Computed values

At the r2SCAN ΔSCF level, an O atom (of a hydroxyl; neighbours Zn at 2.05 Å (which has 4 O), In at 2.13 Å (6 O), In at 2.26 Å (5 O); H at 0.983 Å; 0.98 Å from the defect) at interstitial H (charge -1; as a hydroxyl; nearest metals In at 2.4 Å, In at 2.5 Å, Zn at 2.6 Å, In at 2.7 Å and In at 2.8 Å) in indium zinc oxide (amorphous, 2 In per 1 Zn) (remark: a learned potential made the glass; it may ionize in a larger cell; metals trap two of the electrons, and in HSE06 such forms are almost never as stable as charge +1; includes a lasting rearrangement of the glass; without the cell's charged background, about 0.2 eV higher per unit of positive charge) shows an O 1s core-level binding energy shift relative to the O average in the defect-free film of 1.29 eV.
According to HSE06 on r2SCAN geometries, a Zn atom (bonded to 4 O; 2.52 Å from the defect) at interstitial H (charge +1; as a hydroxyl; nearest metals Zn at 2.4 Å, Zn at 2.5 Å, In at 2.6 Å, In at 2.9 Å and Zn at 2.9 Å) in indium zinc oxide (amorphous, 1 In per 3 Zn) (remark: such values missed their lab check; a learned potential made the glass; includes a lasting rearrangement of the glass) has a C_Q(⁶⁷Zn) of -21.3 MHz.
At the r2SCAN+rVV10 level, (Zn, Ge) co-doped layered hexagonal AlN with 16.7% Zn and 16.7% Ge on the cation sites, layers held flat (stress-free, one quasi-random Al32Zn8Ge8N48 cell) shows a V/N_cation of 20.33 Å³ and a c-to-a ratio of 1.303.
At the rev-vdW-DF2//r2SCAN+rVV10 level, the etch reaction LiF(s) + Hacnac(g) → Li(acnac)(g) + HF(g) (acnac = 4-iminopent-2-en-2-olate) of bulk crystalline LiF (space group Fm-3m) (remark: only r2SCAN+rVV10 has a lab check's verdict) shows an overall reaction energy per atom removed of 2.50 eV.
At the r2SCAN+rVV10 level, the etch step *WO + *Cl → WOCl(g) (the W is an adatom, and takes Cl from the terrace) on Cl-covered W(110) (0.9 Cl atoms per nm² on the terrace) (1.13 nm² cell) (remark: the saddle may be that of another motion) shows an atomic charge of the reacting W atom at the transition state from Bader analysis of 0.51 e and an atomic charge of the reacting Cl atom at the transition state from Bader analysis of -0.65 e.
According to r2SCAN, the (101) surface of TiAl3 (space group I4/mmm) (D022 structure, 17.4 Å slab, with a stepped cut in a cell of 5.06 × 7.40 Å at 73°, for the Al atom 2.44 Å below the outermost atom) (remark: r2SCAN probably overstates the clean faces' magnetism) has a net Bader charge of -0.26 e, a minimum Al-Al distance of 2.677 angstrom and an atomic magnetic moment of 0.00 Bohr magnetons.
According to HSE06, interstitial In diffusion in rhombohedral LaAlO3 (path: the lowest for long-range travel within one plane, charge +1) (remark: rough, as the host's stress is far from linear; depends on the cell's size; a rival form or path lies close; not checked against measurements) has a ΔV_m (> 0 if the migration barrier rises under compression) of 6.0 Å³, a rate of change of the diffusion barrier with equibiaxial tensile strain in the (001) plane of -273 meV/%, a smallest signed change in migration barrier per unit tensile strain over all orientations, uniaxial stress along [100] of -328 meV/% and a largest (most positive) strain coefficient of the migration energy among orientations, under uniaxial tension along [100] of 83 meV/%.
According to r2SCAN, a Pd interstitial in ordered In0.5Al0.5P (space group P-4m2, no. 115) (remark: the spin is unsure; a lower state may be missing) has a number of unpaired electrons per defect of charge +1 of 1, a number of unpaired electrons per defect of charge 0 of 0.0 and a Pd local moment for q = +1 (PAW sphere) of 0.22 Bohr magnetons.
According to r2SCAN (VASP), substitutional O on the C site at the (111) intrinsic stacking fault in SiC (space group F-43m, no. 216) (charge 0) (remark: not checked against measurements; the charge may not stay on the guest; a lower structure may be missing) has an E_seg at the site nearest the fault plane, negative for binding of 0.558 eV, a minimum segregation energy among sites near the fault, negative if attractive of 0.182 eV and a change in the fault energy per 1% of sites (of the C sites, estimated for a dilute random solution) of 30.4 mJ/m².
According to PBEsol, the band of the antisymmetric Hf-O stretch of OH bonded to three Hf (mixed with the antisymmetric Hf-O stretch of OH bonded to two Hf; one mode per cell) at the reacting site after the step O-H* + HfCl4 → O-HfCl3* + HCl on hydroxylated monoclinic HfO2(001), with 7.6 bridging OH per nm² (1.1 nm² cell) (remark: the product may have lower forms) has an average interatomic distance in the bonds that stretch of 2.224 angstrom.
At the harmonic transition-state theory on rev-vdW-DF2 level, the surface step MoF5* + H* → MoF4* + HF* on an Mo(110) slab carrying 10.7 preadsorbed H atoms per nm² (1.12 nm² cell) (remark: this method missed its lab check on clean surfaces' barriers; an adsorbed state may be short-lived; only an estimate, as no saddle converged; may be too fast, as any rise to the separated fragments isn't counted) shows a log10(k_f/s⁻¹) at 200 °C, per site at unit coverages of -3.7, a log10(k_f/s⁻¹) at 300 °C, per site at unit coverages of -0.5 and a log10(k_f/s⁻¹) at 400 °C, per site at unit coverages of 1.7.
According to PBEsol on HSE06 geometries, Rh on Zr's site in monoclinic ZrO2 (space group P21/c) (charge +2, spin 3/2, about C1 symmetry, nucleus: Zr with 7 O at 2.03 to 2.29 Å, 3.8 Å from the atom with the most spin) (remark: hardly checked against measurements for such a metal; a lower, rearranged state exists; the isotropic part lacks core polarization) has a Zr-91 spin-dipolar hyperfine constant A_dip (A∥ = A_iso + 2A_dip) of 0.37 MHz.
According to r2SCAN, Pt2Si (space group I4/mmm, no. 139) (in tension along [001], other stresses relaxed) (remark: not checked against measurements; approximate; only a few wavevectors were tested) has a σ_true at first loss of stability (by phonon softening) of 23.5 GPa and a tensile engineering strain at first instability of 17.0 %.
At the LAK on r2SCAN geometries level, a Zn atom (bonded to 4 O; 2.55 Å from the defect) at an O vacancy (charge +2; the missing O was bonded to 1 Ga and 2 Zn; nearest metals Zn at 2.4 Å, Zn at 2.5 Å, Ga at 3.0 Å, Zn at 3.1 Å and Ga at 3.3 Å) in amorphous In-Ga-Zn oxide (In:Ga:Zn = 1:1:2) (remark: such values missed their lab check; a learned potential made the glass) shows a C_Q(⁶⁷Zn) of 45.8 MHz.
At the RPBE//rev-vdW-DF2 level, Al(N(CH3)2)(iPr-amd) adsorbed on Al/Cu-terminated η2-CuAl(001) (axes b < c < a) (iPr-amd: N,N'-diisopropylacetamidinate) (remark: the same calculation in rev-vdW-DF2 missed its lab check) shows a formation energy referenced to solid Al and gas-phase CH4, NH3 and H2 of 9.32 eV.
According to r2SCAN+rVV10, the clean (100) surface of cubic TaN after uptake of 7.8 H atoms/nm² (0.77 nm² cell) (remark: a rebuilt layer, which a real surface needn't reach; r2SCAN+rVV10's magnetism here may be an artefact; the starting surface has a lower form) has a number of broken back bonds per cell of 8.